Simulation summary

Compound	Space group	System	Functional	Remark	Formation energy E_f [eV]
Nb3Mo3Al2C4	P3m1	neutral V_Nb (site 1 of 3), 48-atom cell, μi = μi(pure element)	r2SCAN-L	doubtful: it includes the strain energy of another functional's geometry	3.10